| formula | system | theory | remark | A$_{iso}$(²⁹Si) [MHz] | b(²⁹Si) (A∥ = a + 2b) [MHz] |
|---|---|---|---|---|---|
| silicon | Sn$_{\mathrm{Si}}$–H$_{\mathrm{i}}$ complex, charge 0, spin 1/2, about C3v symmetry, nucleus: Si with 4 Si at 2.35 to 2.36 Å, 6.02 Å from the atom with the most spin, mean of 3 alike | HSE06 hybrid DFT | this charge is never the stable one; sensitive to the k-mesh; rough, as it's sensitive to the k-mesh; the isotropic part lacks core polarization | -6.99 | -1.57 |